Calculated properties

compound	symmetry	system	functional	subthreshold swing (SS) of the p-channel transistor [mV per decade]	DIBL of the pFET [mV/V]	longitudinal hole mobility μp in the channel [cm² V⁻¹ s⁻¹]	hole–polar-phonon scattering rate in the channel [per ps]
monoclinic ZnGa2GeAsP3	Cm	carriers: holes, level: amset, length: 16, thickness: 5, oxide: 1, gates: 2, supply: 0.7, off: -8	r2SCAN	69	48	388	10.5